Computed values

With r2SCAN, we obtain for the Hf_Ga defect in gallium antimonide-I (charge +1) a Hf–Sb distance to the 4 nearest Sb neighbors of 2.78 Å and a Hf–Sb stretching force constant for the 4 nearest Sb neighbors of 7.2 eV/Å².